DFT results

| crystal | case | theory | remark | midgap formation energy [eV] | most stable charge state with the Fermi level at midgap [e] | formation energy at the VBM for charge state +2 [eV] | formation energy at the VBM for charge state +1 [eV] | formation energy at the VBM for charge state 0 [eV] | formation energy at the VBM for charge state -1 [eV] |
|---|---|---|---|---|---|---|---|---|---|
| rhombohedral aluminum fluoride | B at the Al position (B_Al), chemical potentials referenced to the elemental phases | DFT-HSE06 | not checked against measurements | 6.29 | 0.00 | 3.50 | 4.53 | 6.29 | 15.91 |